Simulation summary

At the MACE-MPA-0 (machine-learned potential) level, Hg₃MgSO₃ (space group P3m1) (remark: doubtful: the cell and its end members may not have kept one structure) shows an E_mix (ref. MgHg₃O₄ and MgHg₃S₄, both P3m1) of 125.1 meV atom⁻¹.